Calculated properties

With HSE06, we obtain for barium at the strontium position (BaSr) in tetragonal SrCuIn₃ (I4mm) (substituted fraction x = 1/5) a DOS within ~0.4 eV of E_F of 0.356 states/eV per atom.
With PBEsol, we obtain for the (001) surface of AgZn4 (I4/mmm) (9.6 Å film) an E_surf of 1.21 J m⁻².
With rev-vdW-DF2, we obtain for MgTaRh2 (I4/mmm) (remark: doubtful: it includes the strain energy of another functional's geometry) an enthalpy of formation of -0.53 eV atom⁻¹.
With r²SCAN+rVV10, we obtain for neutral interstitial potassium (Kᵢ) in rhombohedral K₂InBiCl₆ (R3) (calculated in a cell of 30 atoms) a net spin magnetization integrated over the cell of 1 μB and a max. atomic spin moment m_s of 0.415 μB.
With optPBE-vdW, we obtain for Y2Pd2In (P4/mbm) a DOS within ~0.4 eV of E_F of 0.612 states/eV per atom.
Calculations on the (100) surface of FeIrPt6 (I4/mmm) (3.9 Å film) with HISS yield a calculated band gap of 0.00 eV.
With HSE03, we obtain for a neutral arsenic vacancy defect (VAs) (site 2 of 5) in trigonal ordered InP₀.₃₇₅As₀.₆₂₅ (P3m1) (calculated in a cell of 48 atoms) (remark: doubtful) a net spin magnetization integrated over the cell of 0.964 μB.
With r2SCAN, we obtain for a neutral bismuth vacancy defect (VBi) in cubic AuNiBi (F4̄3m) (24-atom supercell, elemental reference states) an E_form of 2.42 eV.
Calculations on vanadium at the tantalum position in hexagonal TaNb₂AlB₈ (P6/mmm) (substituted fraction x = 1/4) with PBEsol yield a DOS within ~0.4 eV of E_F of 0.264 states/eV per atom.
Calculations on a tetragonal hafnium germanate(100) slab (P4̄2₁m) (film thickness 4.6 Å) with TASK yield an E_vac − E_CBM of 3.38 eV.
With MACE-MPA-0 (machine-learned potential), we obtain for RbHg2AlTe4 (I222) a volume of 40.3 A^3/atom.
Calculations on the (101) surface of YMn2Ga4 (I4/mmm) (12.1 Å film) with r2SCAN yield a calculated band gap of 0.00 eV.